| compound | symmetry | case | theory | remark | a_iso(¹⁴N) [MHz] | dipolar hyperfine coupling T of ¹⁴N (A∥ = A_iso + 2T) [MHz] | C_Q(¹⁴N) [MHz] | site spin magnetisation (Voronoi-cell integration) [electrons] |
|---|---|---|---|---|---|---|---|---|
| β-Si3N4 | P63/m | B on Si's site next to O on N's site, charge -1, spin 1/2, on the N site with 3 Si at a mean 1.74 Å, about C1 symmetry, nucleus: N with 1 B at 1.54 Å and 2 Si at 1.70 to 1.71 Å, 1.54 Å from the atom with the most spin | DD-PBE0 on HSE06 geometries | this charge is never the stable one | 15.1 | 1.84 | -2.40 | 0.043 |